First-principles data

crystal, case, theory, remark, ⁶⁹Ga quadrupolar coupling constant CQ [MHz], quadrupolar asymmetry parameter ηQ, spin-up minus spin-down electron count in the atom's Voronoi cell [electrons], site-projected net spin of s character (PAW sphere) [electrons], p contribution to the site's PAW-sphere spin magnetisation [electrons], Nd↑ − Nd↓ in the atom's PAW sphere [electrons]
α-gallium nitride, "magnesium-for-gallium substitution (Mg_Ga), charge 0, spin 1/2, about C1 symmetry, nucleus: Ga with 4 N at 1.90 to 1.96 Å, 1.9 Å from the atom with the most spin, mean of 2 alike", HSE06, may not be the lowest state of this charge; the cell is far too small for this state, -11.5, 0.14, -0.002, -0.002, -0.002, 0.003